| Crystal | System | Theory | Remark | Result |
|---|---|---|---|---|
| cation–anion codoped Pca2₁ Hf₀.₅Zr₀.₅O₂ (Ga on 3.12% of cation sites, F on 1.56% of anion sites) | σ = 0, single SQS configuration, Zr₁₆Hf₁₅GaO₆₃F | HSE06 hybrid DFT | not checked against measurements | theoretical band gap (counting any defect levels) 5.7 eV |
| GaN in the flat-layer P6_3/mmc-type hexagonal structure (planarity imposed), with Be on 16.7% and Ge on 16.7% of cation sites | σ = 0, single SQS configuration, Ga₃₂Be₈Ge₈N₄₈ | HSE06 on r2SCAN+rVV10 geometries | this method missed its lab check | theoretical band gap (counting any defect levels) 2.2 eV |
| a bilayer of H-WSTe (Te-W-S from the bottom) on H-WSTe (S-W-Te from the bottom) in AbA BcB stacking | sites lettered from the bottom, anions in capitals | HSE06 on r2SCAN+rVV10 geometries | not checked against measurements | theoretical band gap 1.6 eV |
| layered hexagonal (held flat) GaN with Sr on 12.5% of the cation sites and Zr on 12.5% of the cation sites | stress-free, one quasi-random Ga36Sr6Zr6N48 cell | r2SCAN meta-GGA | the same calculation in HSE06 missed its lab check | theoretical band gap (counting any defect levels) 1.3 eV |